Computed values

[vdW-DF2] (11-20)-oriented CuMgP surface (P63mc), 7.9 Å slab: electron affinity (EA) = 3.78 eV
[BEEF-vdW] NiCuTe (F-43m): DOS within ~0.4 eV of EF = 0.526 states/eV per atom
[DFT-HSE06] (10-10)-oriented Al2Ga3InN6 surface (P31m), 9.6 Å slab: average nearest-neighbour interatomic distance = 1.880 Å, slab thickness between the outermost nuclei = 8.399 Å, closest atom–atom distance = 1.777 Å
[DFT-PBEsol] Hf2TaC2N (P3m1), neutral Hf vacancy (next to 3 C and 3 N), 54-atom cell, from the pure elements: defect formation enthalpy ΔHf = 4.92 eV
[DFT-HSE06] ZrPS (P4/nmm), (100) surface, 7.1 Å film: calculated VBM–CBM gap = 0.45 eV
[DFT-PBEsol] Y4Bi2AsTe (P2/m): DOS within ~0.4 eV of EF = 0.324 states/eV per atom
[DFT-r2SCAN] Mn6CN2 (P-31m), neutral interstitial nitrogen (N_i), simulation box of 27 atoms: maximum change in position of a host atom = 0.232 Å
[WC] Mo4W2TaTi2 (C2/m) (remark: doubtful: it includes the strain energy of another functional's geometry): heat of formation = -0.13 eV/atom
[HISS] Sn2NiLa6 (Fm-3m), zinc-for-nickel substitution (Zn_Ni), substituted fraction x = 1/4: DOS within ~0.4 eV of EF = 0.842 states/eV per atom
[PBE0] RaSrBr4 (R-3m), Bi substituting for Sr, 1 in 4: calculated widest DOS gap near the Fermi level EF = 2.437 eV, total spin magnetic moment of the cell = 1 μB, maximum site-projected spin moment = 0.479 μB
[DFT (LDA)] Ga2NiY (Cmcm): DOS within ~0.4 eV of EF = 0.444 states/eV per atom
[DFT-HSE06] FeAl (Imma), (001) surface, 12.2 Å film: DOS within ~0.2 eV of EF = 0.218 states/eV per atom, spin polarisation near the Fermi level = -1.76 %, maximum site-projected spin moment = 2.996 μB